Simulation summary

We ran HSE06 on orthorhombic SiAs2 (Pbam) and found that its calculated Eg (direct) is 1.68 eV.
When the (0001) surface of Lu3Tl (P63/mmc) is calculated with r2SCAN (remark: on (0001), next to Lu), the H2 dissociation barrier relative to the adsorbed molecule at the r2SCAN level is 0.11 eV, the r²SCAN transition state energy for dissociative chemisorption of H2 is -0.05 eV and the r2SCAN dissociative adsorption energy of H2 (adjacent fragments) is -1.55 eV.
We ran r2SCAN on Sc2Mo (P4/nmm) and found that its shear modulus is 45 GPa and its Young's modulus is 115 GPa.
When the (11-1) surface of In28Ga3AlO48 (P-1) is calculated with r2SCAN, the E_surf is 1.03 J/m^2.
When neutral V_Sn in SnGeTe3 (P-31m) is calculated with r2SCAN, the change in net spin moment caused by a single vacancy is 0.00 μB.
We ran HSE06 with spin-orbit coupling where it matters, averaged at 300 K, over all directions on Ag2In2Te3S (C2) and found that its ⟨mh*⟩ (HSE06) is 0.46 m_e.
We ran r2SCAN on P at infinite dilution in MAX-phase Nb2GaC and found that its E_sol(P) is -0.71 eV, its E_sol(P) at the solubility limit is 1.04 eV and its ΔV per P atom is -3.3 Å³.
When ScNi (Pm-3m) is calculated with r2SCAN+rVV10, the shear modulus is 51 GPa and the Young's modulus is 134 GPa.
We ran HSE06+D3 on Sr(OH)2 (Pnma) and found that its calculated band gap Eg is 6.07 eV.
We ran r2SCAN+rVV10 on BiCdO2Cl (P21/m) and found that its incompressibility is 58 GPa.
We ran r2SCAN on the (0001) surface of Ba3CoNb2O9 (P-3m1) and found that its E_surf is 0.99 J/m^2.
When the (311) surface of ScB12 (Fm-3m) is calculated with PBEsol, the E_surf is 3.00 J/m^2.
We ran r2SCAN on a (331)-oriented surface of TiNbRe2 (Fm-3m) and found that its E_surf is 3.38 J/m^2.
When interstitial N in WMo3 (Fm-3m) is calculated with r2SCAN (remark: sensitive to the k-mesh), the E_bind (single N interstitial) is -0.65 eV.
We ran the study of a defect in DD-RSH-CAM (with r2SCAN's lattice and size correction) on interstitial Au in rutile SnO2 (P42/mnm) and found that its depth of the deepest CTL from the closest band edge (DD-RSH-CAM functional) is 1.99 eV.
We ran r2SCAN+rVV10 on La3Pd2Tl3 (P-62m) and found that its formation energy from the elements is -0.69 eV/atom.